Calculated properties

1. ordered Ge₀.₁₂₅Si₀.₈₇₅ (space group No. 12), neutral point defect Siᵢ, Ge-rich environment, 48 atoms per supercell: HSE06 (remark: doubtful: it includes the strain energy of another functional's geometry) E_form 4.4 eV
2. (10-10)-oriented Mn₂Ga₂Si surface (space group No. 164), slab thickness = 10.4 Å: HSEsol mean density of states in a window of roughly ±0.2 eV centred on EF 0.288 states/eV per atom, spin polarization around the Fermi energy -4.57 %, maximum local spin moment 4.026 μB
3. YNiZn₃ (space group No. 11): r2SCAN+rVV10 mean density of states in a window of roughly ±0.2 eV centred on EF 0.593 states/eV per atom
4. BaMgAg₂In₂ (space group No. 164), point defect Pb_In, x_Pb = 25%: LDA mean density of states in a window of roughly ±0.4 eV centred on EF 0.475 states/eV per atom
5. Ba₂CaSnSe₄ (space group No. 10), point defect In_Sn, sublattice concentration 1/4: r2SCAN a 7.709 Å, unit-cell edge length b 4.470 Å, unit cell dimension c 7.773 Å, ⟨dNN⟩ (dopant site, 6-fold coordination) 3.059 Å, atomic volume change ΔΩ/Ω0 -0.319 %
6. spinel FeRh₂S₄: PBEsol ΔHf -0.5 eV per atom
7. (100)-oriented La₂Ni₂In surface (space group No. 127), slab thickness = 3.8 Å: PET-OMat-S (machine-learned potential) γ_surf 0.9 J/m2
8. BaRhIn₂, (001)-oriented film, t ≈ 8 Å, outermost In atoms replaced with Mg: HSE06 work function Φ 3.3 eV